Calculated properties

When a C atom (in C5CrO5; bonded to O and Cr; one of 5 alike) of the adsorbed product of the step Cr(CO)6 → Cr(CO)5* + CO on hydroxylated α-Al2O3(0001), with 15.3 bridging OH per nm² (coverage 0.73 per nm²) is calculated with PBEsol ΔSCF on r2SCAN+rVV10 geometries (remark: its lab check passed, but had no case like this; the product may have lower forms; less sure, as electrons probably drifted into a level that the hole pulls down), the BE(C 1s) relative to E_vac of the surface prior to adsorption (single-line experimental calibration) is 291.40 eV.